a-Zr₀.₄₁Si₀.₃₃Hf₀.₂₆O₂ was studied in r²SCAN with HSE06's shift (remark: a learned potential made the glass), where its calculated Tauc optical gap equals 5.44 eV and its refractive index at a wavelength of 633 nm equals 1.927.